First-principles data

An Ag–vacancy defect pair (Ag(Zn)–Vac(S)) in zinc-blende ZnS (F4̄3m) (in the q = -1 charge state) was studied in DFT (r2SCAN) (remark: such values missed their lab check, which had only other elements), where its Zn 2p core-electron binding energy shift ΔCEBE referenced to defect-free bulk (initial-state model, mean of 3 atoms at a distance of 2.6 Å from the defect centre) equals -0.22 eV, its S 2p core-electron binding energy shift ΔCEBE referenced to defect-free bulk (initial-state model, mean of 3 atoms at a distance of 2.8 Å from the defect centre) equals -0.80 eV, its S 2p core-electron binding energy shift ΔCEBE referenced to defect-free bulk (initial-state model, mean of 3 atoms at a distance of 3.9 Å from the defect centre) equals -0.37 eV, its Zn 2p core-electron binding energy shift ΔCEBE referenced to defect-free bulk (initial-state model, mean of 5 atoms at a distance of 3.9 Å from the defect centre) equals -0.48 eV, its Zn 2p core-electron binding energy shift ΔCEBE referenced to defect-free bulk (initial-state model, mean of 3 atoms at a distance of 4.7 Å from the defect centre) equals -0.43 eV and its S 2p core-electron binding energy shift ΔCEBE referenced to defect-free bulk (initial-state model, mean of 3 atoms at a distance of 4.7 Å from the defect centre) equals -0.29 eV.